Crystal	Symmetry	System	Theory	Result
cubic double perovskite Sr2CrNbO6	-	(100)-oriented surface, Sr2O2 termination above CrNbO4 and, on the other side, CrNbO4 termination above Sr2O2	r2SCAN+U	average surface energy of the two slab faces 1.35 J/m²; E − E_VBM of occupied surface states 0.36 eV; mean direction-averaged surface stress (tensile positive) 2.0 N/m
Ba2FeNi2N2	Cmce, orthorhombic	(110)-oriented surface, BaNi termination above N	DFT (r2SCAN)	surface formation energy 1.1 J/m²